At the DD-PBE0 on HSE06 geometries level, a substitutional Co impurity at the Si site in sinoite (disilicon dinitride oxide) (charge 0, spin 5/2, about C1 symmetry, nucleus: Si with 1 O at 1.62 Å and 3 N at 1.71 to 1.73 Å, 2.98 Å from the atom with the most spin) shows a N↑ − N↓ in the atom's Voronoi cell of 0.016 electrons.
At the G0W0@r²SCAN + r²SCAN relaxation energies level, a substitutional Sn impurity at the As site in luzonite AlGa3As4 (atomically ordered alloy) (remark: not converged with the cell's size; not checked against measurements) shows a (0/1-) acceptor level above the valence band of 0.43 eV.
According to r²SCAN with a full core hole, an O atom (of a hydroxyl; neighbours Zn at 1.97 Å (which has 5 O), Zn at 2.16 Å (4 O), In at 2.22 Å (6 O); H at 0.984 Å; 0.98 Å from the defect) at interstitial H (charge +1; as a hydroxyl; nearest metals Zn at 2.4 Å, In at 2.5 Å, Zn at 2.5 Å, Ga at 2.6 Å and Zn at 2.7 Å) in amorphous InGaZnO_x (In/Ga/Zn molar ratio 3/2/1) (spectral broadening 1 eV, measured ZnO peak used as the energy calibration standard) (remark: not checked against measurements; a learned potential made the glass) has a peak photoabsorption cross section in the single-peaked O K-edge spectrum of 1.62 Mb.
At the DD-r²SCAN + one-dimensional multiphonon theory with HSE06 coupling level, substitutional Al complexed with substitutional Pt in silicon (net magnetization 1 μB (q = 0), 0 μB (q = -1)) (remark: the spin is unsure; from an extrapolated curve; other routes probably dominate; such values missed their lab check badly, and real capture can be far faster) shows a σ_n (direct multiphonon, 300 K, q = 0) of 6.6e-18 cm².